Calculated properties

Sb diffusion along the (10-11)[1-210] symmetric tilt grain boundary in hcp Ru by RPBE (remark: the same calculation in r2SCAN missed its lab check) -> E_segr vs the solute in its ground-state site in bulk Ru (<0 = bound) -0.29 eV